Calculated properties

We ran HSE06 ΔSCF on a Zn atom (bonded to 4 O at 1.93 to 2.01 Å; 7.3 Å into the amorphous In3GaZn2O8 from the interface) in a stack of a-Al₂O₃-coated a-In₃GaZn₂O₈ (remark: atoms' shifts narrowly missed their lab check; one small model of the interface) and found that its ΔEB(Zn 2p) referenced to the average line position inside the a-In₃GaZn₂O₈ layer is -0.12 eV.